Calculated properties

Task: estimate the DD-RSH-CAM result for the selenium vacancy (VSe) in ordered ZnTe0.25Se0.75 (space group R3m) (site at 0 0 0.56, multiplicity 3, Wyckoff letter a) (remark: further charges may be stable).
Answer: (+2/0) thermodynamic transition level above the valence band edge 0.83 eV, (+2/0) thermodynamic transition level below the conduction band edge 1.18 eV, (0/-2) thermodynamic transition level above the valence band edge 1.78 eV and (0/-2) thermodynamic transition level below the conduction band edge 0.22 eV